DFT results

The (-113) surface of potassium orthostannate (K<sub>4</sub>SnO<sub>4</sub>) [#2] (terminated by O over K) was studied in r²SCAN, where its surface energy γ equals 0.64 J m⁻².
Fluorine at the oxygen position in scandium orthovanadate (ScVO<sub>4</sub>) [#63] (Wyck. 8f, x/a = 0, y/b = 0.24, z/c = 0.04) was studied in HSE, where its (+/0) CTL above the VBM equals 2.97 eV, its donor ionization energy (+/0) equals 1.66 eV, its acceptor ionization energy (0/-) equals 4.44 eV and its (0/-) CTL below the CBM equals 0.19 eV.
Within HSE, a calcium self-interstitial in α-calcium difluoride is found to have a FWHM at 300 K of the luminescence from hole capture by a centre of charge +1 of 0.67 eV.
Magnesium at the indium position in Ba<sub>3</sub>InSe<sub>4</sub>Br [#140] was studied in DD-RSH-CAM, where its (+/-) CTL above the VBM equals 1.12 eV and its (+/-) CTL below the CBM equals 2.61 eV.
Within r²SCAN+U, a (10-14)-oriented CaMn(BO<sub>3</sub>)<sub>2</sub> surface [#148] (terminated by O over O and B) is found to have a surface energy γ of 0.96 J m⁻².
The (10-14) surface of chromic fluoride (CrF<sub>3</sub>) [#167] (terminated by half a plane of CrF over F, from the bulk band edges) was studied in HSE, where its electron affinity χ equals 6.20 eV.
Within r²SCAN with HSE06 band edges, a strontium antisite on the barium site in Ba<sub>3</sub>SrSb<sub>2</sub>O<sub>9</sub> [#2] (lattice site 2i, frac. coords [0.01, 1.0, 0.25]) is found to have a (0/2-) CTL above the VBM of 4.44 eV and a (0/2-) CTL below the CBM of 0.68 eV.
Within r²SCAN, the (001) surface of Ca4In2N [I41/amd] (ending in Ca over In and, on the other side, ending in Ca2N over Ca) is found to have a surface energy γ̄ (mean of top and bottom surfaces) of 0.85 J m⁻² and an average isotropic surface stress (positive = tensile) of 1.0 N/m.
Within r²SCAN, a (010)-oriented BeSnAsP surface [#24] (terminated by As over half a plane of P and Be<sub>2</sub>Sn<sub>2</sub>, from the bulk band edges) is found to have an electron affinity χ of 4.10 eV.
Within HSE, PdPtSe<sub>4</sub> [#10] is found to have a calculated monolayer bandgap E<sub>g</sub> of 1.17 eV.
Within r²SCAN with HSE06 band edges, a vacancy on the oxygen sublattice in Ca<sub>2</sub>LaNbO<sub>6</sub> [#146] (9b (0.07 0.67 0.28), allowed μ<sub>i</sub> giving the lowest defect E<sub>form</sub>) (remark: further charges may be stable) is found to have a defect formation energy ΔH<sub>D</sub>,q (q = +2, E<sub>F</sub> = E<sub>V</sub>) of -5.63 eV, a defect formation energy ΔH<sub>D</sub>,q (q = +1, E<sub>F</sub> = E<sub>V</sub>) of -2.13 eV and a defect formation energy ΔH<sub>D</sub>,q (q = 0, E<sub>F</sub> = E<sub>V</sub>) of 2.07 eV.
a (0001)-oriented layered LiRhO<sub>2</sub> surface [#166] (terminated by half a plane of Li over O, from the bulk band edges) was studied in HSE, where its ionization energy equals 3.74 eV.